{"formula": "thorium nitride bromide", "sg": "P4/nmm, no. 129", "xc": "M05", "theoretical band gap [eV]": 4.94}
{"formula": "InRh2Ru", "sg": "Fm-3m, no. 225", "xc": "HSE06", "theoretical band gap [eV]": 0.00}